* silver zinc aluminum telluride (AgZn2AlTe4) [I-42m, No. 121], Te vacancy: r2SCAN+rVV10 with HSE06 band edges ZPL (h⁺ capture at q = -1) 1.46 eV, reorganization energy for hole capture by the q = -1 defect 0.30 eV, average phonon energy for hole capture in charge state -1 16 meV, classical barrier for nonradiative hole capture in charge state -1 1.14 eV, luminescence peak if a centre of charge -1 captures a hole radiatively 1.16 eV, emission bandwidth at 300 K for hole capture by a center of charge -1 0.30 eV